Calculations on the (111) RhAsSe surface (No. 198) with r²SCAN (remark: may be polar) yield a surface energy of 1.42 J/m2.
Calculations on the (0001) surface of BS (R3m) with r²SCAN+rVV10 yield a surface energy of 0.15 J/m2.
Calculations on the (10-13) MgZnSn surface (No. 186) with r²SCAN yield a surface energy of 0.70 J/m2.
With r²SCAN, we obtain for the (110) BeAl2SiN4 surface (No. 31) a surface energy of 2.15 J/m2.
Calculations on the (20-21) alpha-Al4SiC4 surface with r²SCAN (remark: may be polar) yield a surface energy of 2.07 J/m2.
With r²SCAN, we obtain for the (001) ScZr2Bi surface (No. 82) a surface energy of 1.14 J/m2.
With r²SCAN+rVV10, we obtain for the (111) Y2Ir2O7 surface (No. 227) a surface energy of 1.67 J/m2.
Calculations on the (21-34) Y3InO6 surface (No. 148) with r²SCAN yield a surface energy of 1.33 J/m2.
Calculations on the (22-1) Zn16Ti7GeO32 surface (No. 12) with r²SCAN (remark: may be polar) yield a surface energy of 1.41 J/m2.
With r²SCAN, we obtain for the (0001) BaAg2SnS4 surface (No. 152) (remark: may be polar) a surface energy of 0.75 J/m2.
With r²SCAN, we obtain for the (001) HfCrSi surface (No. 62) a surface energy of 2.52 J/m2.
Calculations on the (322) Sm2(SeO3)3 surface (No. 2) with r²SCAN yield a surface energy of 0.45 J/m2.
Calculations on the (20-1) Hg8Cd7PtO16 surface (No. 12) with r²SCAN (remark: perhaps lowered by a distortion) yield a surface energy of 0.49 J/m2.
Calculations on the (110) Ta11Al4 surface (No. 10) with r²SCAN yield a surface energy of 2.54 J/m2.
With r²SCAN, we obtain for the (101) L10 NiCu surface a surface energy of 1.81 J/m2.
Calculations on the (210) SrCuGa surface (No. 198) with r²SCAN+rVV10 yield a surface energy of 1.05 J/m2.
Calculations on the (11-21) surface of ScWSi (P-62m) with LDA yield a surface energy of 2.21 J/m2.
With r²SCAN+rVV10, we obtain for the (011) surface of HfNbB4 (Immm) a surface energy of 2.74 J/m2.
Calculations on the (10-10) surface of Ca3AsP2 (P-62m) with r²SCAN yield a surface energy of 1.06 J/m2.
Calculations on the (010) SmNiZn2 surface (No. 63) (spin-unpolarized) with r²SCAN yield a surface energy of 1.18 J/m2.
With r²SCAN+rVV10, we obtain for the (100) BiIn3Te4 surface (No. 139) a surface energy of 0.38 J/m2.
With r²SCAN+rVV10, we obtain for the (111) Y2MgSe4 surface (No. 227) a surface energy of 0.80 J/m2.
With r²SCAN, we obtain for the (013) Ca3Pd4As4 surface (No. 71) a surface energy of 0.86 J/m2.
With r²SCAN, we obtain for the (100) Pd4Te surface (No. 43) a surface energy of 0.99 J/m2.
With r²SCAN, we obtain for the (010) Ti4Ta2Nb5 surface (No. 2) a surface energy of 2.20 J/m2.
With r²SCAN, we obtain for the (01-11) TiTaN surface (No. 156) a surface energy of 2.24 J/m2.
With r²SCAN, we obtain for the (101) ZnGa2Ge3Te2 surface (No. 5) a surface energy of 0.56 J/m2.
Calculations on the (01-1) surface of Ca3Mn2Ir2O12 (P1) with r²SCAN yield a surface energy of 1.05 J/m2.
With r²SCAN, we obtain for the (001) Y7ScV8O32 surface (No. 82) a surface energy of 0.81 J/m2.
With r²SCAN, we obtain for the (110) Ag16Ge7RuO24 surface (No. 1) a surface energy of 0.77 J/m2.
With r²SCAN+rVV10, we obtain for the (0001) La3MgBi5 surface (No. 193) a surface energy of 0.71 J/m2.
Calculations on the (120) surface of Cu2HgSiS4 (Pmn21) with r²SCAN yield a surface energy of 0.25 J/m2.